Hf6IrPbBi (P-6) by r2SCAN => compression modulus 125 GPa
Hg4O2BrF (C2) by r²SCAN+rVV10 => average volume per atom 19.8 Å³ per atom
La2Co2O3Se2 (I4/mmm) by r2SCAN => total magnetic moment per atom 0.00 μB per atom
RbNaHfF6 (Cmcm) by r2SCAN => calculated density 4.42 g/cm3, cohesive energy per atom 5.14 eV/atom
ordered CaSn2.5Ge0.5 (P4/mmm) by r2SCAN => formation enthalpy -0.31 eV/atom
TiNiP (Pnma) by r²SCAN+rVV10 => formation enthalpy -1.15 eV/atom
Cu3CrF12 (P21/c) by r²SCAN+U => total magnetic moment per atom 0.00 μB per atom
B2 scandium arsenide by r2SCAN => formation enthalpy -0.99 eV/atom; vs experiment: ScAs (Fm-3m): formation enthalpy = -268 kJ/mol (298 K)
zircon-type gadolinium vanadate by r²SCAN+rVV10 => modulus of rigidity 49 GPa, elastic modulus (E) 131 GPa
EuNi3Cu2 (P6/mmm) by r2SCAN => total magnetic moment per atom 1.03 μB per atom
tetragonal CuFe2O4 (I41/amd) by r2SCAN => average volume per atom 10.5 Å³ per atom
U2O3Cl4 (C2/m) by r²SCAN+rVV10 => modulus of rigidity 22 GPa, elastic modulus (E) 56 GPa
ScIr2B2 (Fddd), no spin by r2SCAN => calculated density 10.86 g/cm3, cohesive energy per atom 6.85 eV/atom, density of states at the Fermi level 0.51 per eV per atom
CaS·2H2O (P4mm) by HSE06 => computed Eg (direct) 4.89 eV
Co3PtN (Pm-3m) by r2SCAN => total magnetic moment per atom 1.12 μB per atom
LiCaAs (P-62m) by r2SCAN => computed Eg (direct) 1.68 eV